ωB97M-V//ωB97X-D3(BJ) predicts that the gas-phase dissociative electron attachment e⁻ + InMe(OAc) → InMe⁻ + OAc (remark: not checked against measurements) has a thermochemical threshold energy at 0 K of 2.85 eV.

PBEsol ΔSCF on r2SCAN+rVV10 geometries predicts that an S atom (in SH; bonded to H, and to Al of the surface) of reacted H2S (split into SH (on Al) and H (on O)) on Al<sub>2</sub>O<sub>3</sub> (amorphous, bare surface) (coverage = 0.90/nm2) (remark: not checked against measurements; one small patch, and a learned potential made the glass; other products may be lower) has a core-level S 2p3/2 binding-energy shift (relative to S bonded to 2 H in gaseous H2S) of -2.50 eV.